First-principles data

We ran HSE06 hybrid DFT on Sc2PN in P4/mmm (remark: doubtful: the cell and its end members may not have kept one structure) and found that its enthalpy of mixing ΔH<sub>mix</sub> from the Fm-3m end members ScN and ScP is 448.9 meV/atom.